Computed values

Gd2YTaO7 (Cmcm) by r2SCAN → spacing between the uppermost valence band and the next one of like spin 0.04 eV
double perovskite Ca2CoTeO6 by r2SCAN+U → spacing between the uppermost valence band and the next one of like spin 0.01 eV
alpha-NaVO(PO4) by r2SCAN+U → spacing between the uppermost valence band and the next one of like spin 0.07 eV
Gd2MoO6 (I-42m, tetragonal) by r2SCAN → spacing between the uppermost valence band and the next one of like spin 0.02 eV